r²SCAN gives ScRhP in P21/m a real part of the dielectric function at 633 nm of 9.7 and an ε″(633 nm) of 18.
r²SCAN+U+rVV10 predicts that PbFeCl5 in C2/c has a modulus of the Fe atomic spin moment with SO coupling of 3.89 μB.
r²SCAN+rVV10 predicts that C24H24MnN2O8 in P-1 has an effective mass of holes in the a direction of 9.9 mₑ.
r²SCAN gives LaSn3 (lanthanum tristannide) in P63/mmc an average La Bader charge of 1.39 e and an average Sn Bader charge of -0.46 e.